Calculated properties

a-InGaZnO4 (low density, 4.75 g/cc), O atom (bonded to 2 In, 1 Ga and 1 Zn; 2.59 Å from the defect) at an O vacancy (charge 0; the missing O was bonded to 3 In and 1 Ga; nearest metals In at 2.0 Å, Ga at 2.0 Å, In at 2.2 Å, In at 2.5 Å and Zn at 3.5 Å) / DFT (r2SCAN) (remark: not checked against measurements; a learned potential made the glass; with the core hole its sign may differ) / initial-state O 1s binding-energy shift (relative to its element's mean in the defect-free film): 0.37 eV / initial-state O 1s binding-energy shift (relative to the same atom without the defect): 0.10 eV